Task: estimate the DFT-HSE06 result for the neutral indium vacancy in tetragonal Sc5In2Al in No. 139 (32-atom simulation cell).
Answer: N(E) within ~0.4 eV of E_F 0.815 states/eV per atom

Task: estimate the DFT-HSE06 result for the neutral phosphorus vacancy (4-fold site) in tetragonal Ca2ScPt7P3 in No. 119 (26-atom simulation cell).
Answer: N(E) within ~0.4 eV of E_F 0.311 states/eV per atom

Q: What does DFT-PBEsol give for trigonal Y3NiIn5 in No. 157?
A: The N(E) within ~0.4 eV of E_F is 0.397 states/eV per atom.

Task: estimate the DFT-PBEsol result for a lithium atom occupying a zinc lattice site (next to 6 Cu, 2 Pd and 4 Zn) in monoclinic PdCu5Zn6 in No. 12 (on 1 of 18 sublattice sites).
Answer: N(E) within ~0.4 eV of E_F 0.297 states/eV per atom

Q: What does HISS give for rhombohedral Cu2ZnO4 in No. 160?
A: The N(E) within ~0.4 eV of E_F is 0.297 states/eV per atom.

Task: estimate the DFT-r2SCAN result for a magnesium atom occupying a ruthenium lattice site in orthorhombic RuAl6 in No. 63 (on 1 of 4 sublattice sites).
Answer: N(E) within ~0.4 eV of E_F 0.356 states/eV per atom

Task: estimate the HSE12 result for tetragonal Ca2IrAgC in No. 123.
Answer: N(E) within ~0.4 eV of E_F 0.267 states/eV per atom

Q: What does DFT-r2SCAN give for a gallium atom occupying a silicon lattice site (next to 3 Co, 4 Hf, 1 Nb and 1 Si) in monoclinic HfNbCoSi2 in No. 12 (on 1 of 12 sublattice sites)?
A: The N(E) within ~0.4 eV of E_F is 0.562 states/eV per atom.